Calculated properties

Compound; Space group; System; Method; Remark; Result
amorphous SiO2 with 4.1 OH per nm²; -; "reaction C2H5O* + H2 → EtOH + H* at a full inhibitor layer of ethanol (bound by EtOH + OH* → C2H5O* + H2O; 3.4 per nm²), 1.45 nm² cell, gas at 10 Pa"; transition-state theory on optB88-vdW//r2SCAN+rVV10; "r2SCAN+rVV10 missed its lab check on layers' densities and losses; one patch of a glass that a learned potential made; the slab has a lower form"; "activation energy from the local Arrhenius slope for gaseous product desorption at 250 °C 0.48 eV; base-10 logarithm of the product desorption rate constant in s⁻¹ at 250 °C 11.3"
isolated Ti⁰–Cd⁰ atom pair; -; lowest potential curve found, separated-atom asymptote set to zero; scalar-relativistic PBE0; not checked against measurements; "interatomic potential at 0.7 Å 572.8 eV; interatomic potential at 0.8 Å 340.9 eV; interatomic potential at 0.9 Å 213.1 eV; interatomic potential at 1 Å 138.1 eV; interatomic potential at 1.1 Å 91.45 eV; interatomic potential at 1.2 Å 61.40 eV"
L21 AlHfCu2; -; r2SCAN-optimized geometry; PBEsol + Boltzmann transport with a constant mean free path; not checked against measurements; "[ρ(B) − ρ(0)]/ρ(0) (orbital, B ⊥ J, mean of three axes, Bλ = 100 T nm) 0.21 %; [ρ(B) − ρ(0)]/ρ(0) (orbital, B ⊥ J, mean of three axes, Bλ = 1000 T nm) 11 %; ordinary (orbital) longitudinal magnetoresistance averaged over three axes at a field–mean-free-path product of 100 T nm 0.29 %; ordinary (orbital) longitudinal magnetoresistance averaged over three axes at a field–mean-free-path product of 1000 T nm 14 %"
gas-phase reaction Al(N(CH3)2)2(acac) → Al(CH3C(O)CHC(CH2)O)(N(CH3)2) + HN(CH3)2; -; acac: acetylacetonate; transition-state theory on CCSD(T)//PBE0-D3(BJ) with Lindemann falloff; "the same calculation in ωB97M-V missed its lab check on main-group rates; the saddle lies below the separated products"; log10 of the pressure-dependent rate constant in s⁻¹ at 300 °C and 100 Pa of N2 0.8
wurtzite gallium mononitride; -; B dopant on a Ga site, total spin moment of 1 μB in the +1 charge state and 0 μB in the 0 charge state; DD-r2SCAN; such values missed their lab check; "energy of the effective phonon mode at charge +1, 1D configuration coordinate for the +1/0 transition 38 meV; relaxation energy in charge state 0, from the equilibrium geometry of charge state +1 1.32 eV; S (q = 0, from the q = +1 geometry) 23; energy of the effective phonon mode at charge 0, 1D configuration coordinate for the +1/0 transition 54 meV; emission FWHM at 0 K for electron capture in charge state +1 0.37 eV"
amorphous sp²-bonded BN; -; one He atom, at one cell's lowest site, centred 3.14 Å from the nearest atom of the undisturbed glass, closest contact He to B 3.14 Å, at rest; r2SCAN+rVV10; the glass is a bond-switching model; "rigid-host harmonic ω_max of the guest 110 cm^-1; guest harm. vib. freq. (2nd highest, glass fixed) 90 cm^-1"
gas-phase insertion reaction of SiH2 with MoOCl3 giving MoO(SiH2Cl)Cl2; -; -; PBE0-D3(BJ)//ωB97X-D3(BJ); the same calculation in ωB97M-V missed its lab check on activation energies; transition-state enthalpy at 298 K (relative to the separated reactants, doublet path, step 2 of 2) -234.7 kJ/mol
tetragonal tantalum trialuminide; #139; Ta–vacancy pair on the Al sublattice, D0_22 structure; DFT (r2SCAN); not checked against measurements; Eb (isolated defects minus complex) for Al vacancy and Ta on Al's site 0.30 eV
clean Si(001)-(2×1) surface, εxx = εyy = +1.5%; -; neutral Sb atom on Si's site, slab model with a 2.44 nm² lateral cell; RPBE//r2SCAN+rVV10; r2SCAN+rVV10 missed its lab check; "layer-9-to-top-layer segregation energy, negative values favour segregation -1.51 eV; segregation energy from the ninth to the second atomic layer, negative if favourable -0.46 eV; ΔE_seg (L9 → L3, trough site between dimer rows), <0 favourable -0.37 eV; energy change on moving the atom from the ninth to the third layer, beneath a dimer row -0.13 eV; E_seg(9→4), inter-row site, negative = favourable -0.31 eV; E_seg, 9th → 4th layer, under a dimer row (negative if favorable) -0.22 eV"
hexagonal tantalum(III) nitride; #187; diffusion of interstitial He; DFT (r2SCAN); not checked against measurements; "classical energy barrier to three-dimensional migration (no ZPE) 2.56 eV; 3D migration energy barrier Em with zero-point correction 2.54 eV"
gas-phase dissociative ionization e⁻ + GaMe(OtBu) → Ga(OtBu) + CH3⁺ + 2 e⁻; -; -; r2SCAN-D4//ωB97X-D3(BJ); not checked against measurements; Eth (thermochemical, 0 K) 11.07 eV
elementary step *Al(N(CH3)3) → *Al + *N(CH3)3 over Co(0001); -; -; rev-vdW-DF2; -; "dTS(Al-N), breaking bond 3.48 Å; TS imaginary mode frequency with a frozen slab (absolute value) 48 cm^-1; q_Bader(ads) at the TS 0.88 e; ZPE(TS) − ZPE(reactant state) -0.08 eV"
bare Cu(100) surface; -; ordered monolayer of the alkyne C10H18 (R-C≡CH → RCC* + ½ H2, R = octyl), Γ = 4.51 molecules nm⁻², 2/cell; rev-vdW-DF2; "this kind of calculation missed its lab check; such tilts were far too large"; average inclination of the tails to the substrate normal 38 °
monoclinic hafnium(IV) oxide; -; Br dopant on an O site, 3-fold Hf-coordinated O site, mean distance 2.08 Å, total magnetic moment 1 μB for q = 0 and 0 μB for q = -1; HISS; this method missed its lab check; "ε(0/-) − Ev 6.31 eV; Ec − ε(0/-) 0.26 eV"
orthorhombic AuLu2; #62; r2SCAN-optimized geometry with lattice parameters b < a < c; LAK; -; average carrier speed at the Fermi level 3.56 ×10⁵ m/s
reaction Ti(N(CH3)2)4(g) + Al(CH3)3(g) → TiAl(s) + 4 HCN(g) + 1/2 H2(g) + 7 CH4(g); -; -; ωB97M(2) with measured sublimation enthalpies and rev-vdW-DF2's formation energy of the solid; the same calculation in ωB97M-V missed its lab check; ΔHr at 298 K 2.25 eV
diamond (carbon); -; pair made of a C vacancy and interstitial H, charge 0, spin 3/2, about C3v symmetry, nucleus: C with 4 C at 1.54 Å, 2.52 Å from the atom with the most spin, mean of 3 alike, the higher in isotropic coupling's size of 2 such; PBEsol on HSE06 geometries; "a state with opposed spins is lower; not HSE06's ground state"; "¹³C Fermi contact term a 3.31 MHz; ¹³C anisotropic hyperfine parameter b (A∥ = a + 2b) -0.41 MHz; spin density integrated over the atom's Voronoi cell 0.013 electrons"
a-InGaZnO4; -; "O atom (bonded to 2 In and 1 Ga; 2.97 Å from the defect) at an O vacancy (charge +2; the missing O was bonded to 1 In and 3 Zn; nearest metals Zn at 2.0 Å, Zn at 2.1 Å, In at 2.3 Å, Zn at 2.6 Å and In at 3.2 Å)"; DFT (r2SCAN); "not checked against measurements; a learned potential made the glass; without the cell's charged background, about 0.2 eV higher per unit of positive charge; with the core hole its sign may differ"; "initial-state O 1s binding energy relative to the average for oxygen in the defect-free film 0.37 eV; initial-state chemical shift of the O 1s XPS binding energy from the same atom's defect-free value 0.22 eV"
HfO2 in the tetragonal P42/nmc structure with Gd replacing 6.25% of the cations, charge-balanced by vacancies on 1.56% of the O sites; -; Hf30Gd2O63 SQS supercell, one configuration, matched to the polar phase's (111) plane at -3% biaxial strain, own lowest-energy orientation; r2SCAN+rVV10; "not checked against measurements; the tetragonal cell is distorted, and is tetragonal only on average"; "minimum pseudocubic lattice parameter 5.104 Å; intermediate pseudocubic lattice constant 5.127 Å; longest edge of the pseudocubic cell 5.260 Å"
C solute at the Ir(111)∥BLG coincidence-lattice interface; -; most stable interstitial site, one solute atom per 0.83 nm², matched at 13:16 surface cells, rotated by 13.9°, graphene strained by -0.5% and -0.5%; r2SCAN+rVV10; "not checked against measurements; an idealized interface, with no sites tried inside the graphene"; energy change on moving the solute from an interstitial site in bulk Ir to the segregation site -2.26 eV
the gas-phase dissociative ionization e⁻ + AlH(NMe3) → AlH + NMe3⁺ + 2 e⁻; -; -; ωB97M-V//ωB97X-D3(BJ); not checked against measurements; Eth (thermochemical, 0 K) 8.40 eV
Al(iPr-amd)Cl2* → AlCl2* + iPr-amd* on Al/Co-terminated CoAl(110); -; iPr-amd: N,N'-diisopropylacetamidinate; optB88-vdW//rev-vdW-DF2; the same calculation in rev-vdW-DF2 missed its lab check; Ea,app (from the gas-phase reactant) -1.53 eV
Ti2CdC; P63/mmc; r2SCAN structure; r2SCAN + Boltzmann transport with a constant mean free path; not checked against measurements; "[ρ(B) − ρ(0)]/ρ(0) (orbital, B ⊥ J, mean of three axes, Bλ = 100 T nm) 1.1 %; [ρ(B) − ρ(0)]/ρ(0) (orbital, B ⊥ J, mean of three axes, Bλ = 1000 T nm) 45 %; ordinary (orbital) longitudinal magnetoresistance averaged over three axes at a field–mean-free-path product of 100 T nm 0.54 %; ordinary (orbital) longitudinal magnetoresistance averaged over three axes at a field–mean-free-path product of 1000 T nm 9.6 %"
clean W(110) surface; -; reaction Ta(NtBu)(NMe2)3 → Ta(NtBu)(NMe2)2* + NMe2* (Ta(NtBu)(NMe2)3 = (tert-butylimido)tris(dimethylamido)tantalum), 1.13 nm² of surface per supercell; optB88-vdW//r2SCAN+rVV10; r2SCAN+rVV10 missed its lab check on barriers; "reaction barrier from the adsorbed state 0.29 eV; TS energy relative to separated reactants -3.71 eV"